Calculated properties

Compound & Space group & Theory & Optical dielectric constant & ε0 − ε∞ & Refractive index & Birefringence Δn & Reflectance in the transparent region below the gap & Electronic dipole polarizability [Å³ per formula unit] \\
\hline
monoclinic NaTm(SO4)2 & No. 11 & r²SCAN & 2.59 & 4.58 & 1.61 & 0.061 & 0.054 & 12.3 \\